DFT results

* diamond cubic Si (Fd-3m), Au on Si's site next to interstitial vanadium (V, which isn't a vacancy), charge +1, spin 1/2, about C2v symmetry, nucleus: Si with 4 Si at 2.33 to 2.42 Å and 1 V at 2.47 Å, 2.47 Å from the atom with the most spin, mean of 2 alike: DD-PBE0 on HSE06 geometries (remark: the ground state is unsure; may be spin-contaminated; rough, as it's sensitive to the k-mesh; the isotropic part lacks core polarization) ²⁹Si a_iso 32.1 MHz, anisotropic part b of the silicon-29 hyperfine interaction (where A∥ = a + 2b) 1.84 MHz
* amorphous In2O3, O atom (of those within 4 Å) whose 1s level changes most at an O vacancy (charge +2): r²SCAN with half a core hole (remark: such values missed their lab check; a learned potential made the glass; some sites aren't minima in HSE06; some sites include a lasting rearrangement of the glass) first-moment (centroid) shift ΔE of the O K-edge absorption versus the same atom in the defect-free host, mean for 29 sites -0.12 eV, O K-edge absorption centroid shift relative to the same atom without the defect, minimum over 29 sites -0.71 eV, defect-induced shift of the O K-edge XAS centroid for the same atom (highest of 29 sites) 0.31 eV, site-to-site variation in the centroid shift of the oxygen K-edge absorption spectrum (1σ, 29 sites) 0.26 eV, ΔE_centroid(O K-edge), defect minus pristine at the same atom, mean of 17 sites bonded to 3 In -0.09 eV, ΔE_centroid(O K-edge), defect minus pristine at the same atom, mean of 11 sites bonded to 4 In -0.16 eV
* 4H-SiC(11-20) with 14.9 Cl per nm² adsorbed onto the initially bare surface, removal of one surface atom as SiCl3(g), 1.07 nm² cell: rev-vdW-DF2//r²SCAN+rVV10 (remark: not checked against measurements; a rebuilt layer, which a real surface needn't reach; an upper bound) lowest removal energy found among the sites, with any ligands supplied by the surface 4.87 eV
* ferroelectric orthorhombic HfO2, nitrogen-magnesium pair (N_O–Mg_Hf), charge +2, spin 1/2, on the O site with 3 Hf at a mean 2.10 Å, about C1 symmetry: DD-PBE0 on HSE06 geometries (remark: the electron may be partly the host's own) total spin population on the Hf atoms 0.02 electrons, total spin population on the Mg atoms 0.00 electrons, total spin population on the N atoms 0.59 electrons, total spin population on the O atoms 0.38 electrons
* α-AlF3(01-12) at its sixfold site, reaction Al* + THF(g) → Al(THF)* at a top Al atom (originally bonded to 6 F), 1.92 nm² cell: RPBE//r²SCAN+rVV10 (remark: not checked against measurements; a state may be metastable) ligand uptake energy (negative = exothermic) -0.58 eV
* the reaction Ni(CH2CHCH2)Cp(g) + 3 Al(CH3)3(g) → NiAl(s) + Al(CH3)2Cp(g) + Al(CH2CHCH2)(CH3)2(g) + 5 CH3(g): rev-vdW-DF2 (remark: this method missed its lab check, putting depositions too far uphill) electronic energy of reaction 6.80 eV, ΔG_rxn (200 °C, each gas at 1 bar) 4.53 eV, ΔG_rxn (300 °C, each gas at 1 bar) 4.13 eV, ΔG_rxn (400 °C, each gas at 1 bar) 3.74 eV
* hexagonal AlNTi2 (P6_3/mmc, no. 194), bound Cl–vacancy pair, with the vacancy on the N site,, Cl next to 6 Ti, including the vacancy's formation, Cl taken from Cl2 gas, removed N referred to the pure element: r²SCAN+rVV10 on rescaled r²SCAN geometries (remark: not checked against measurements) solution energy E_sol excluding zero-point energy 4.43 eV, ΔE_sol (with r2SCAN ZPE correction) 4.49 eV
* In-Zn-O in the amorphous phase (In:Zn at. ratio 5:1), O atom (bonded to 2 In and 1 Zn; 3.48 Å from the defect) at interstitial H (charge -1; as H on metal; nearest metals In at 1.8 Å, In at 2.3 Å, In at 2.5 Å, In at 3.1 Å and In at 3.1 Å): r2SCAN (remark: not checked against measurements; a learned potential made the glass; usually not the lowest form at this charge; includes a lasting rearrangement of the glass; without the cell's charged background, about 0.2 eV higher per unit of positive charge; with the core hole its sign may differ) initial-state O 1s core-level binding energy shift relative to the O average in the defect-free film -0.74 eV, initial-state O 1s core-level binding energy shift relative to the same atom in the defect-free structure -0.04 eV